Task: estimate the PET-MAD-S 1.6 (machine-learned potential) result for In3BAs4 [Imm2].
Answer: V/N 25.3 Å³/atom

Task: estimate the PET-MAD-S 1.6 (machine-learned potential) result for orthorhombic AgH₂OCl [Pmma, #51] (under biaxial strain of +2% in the (001) plane).
Answer: V/N 14.4 Å³/atom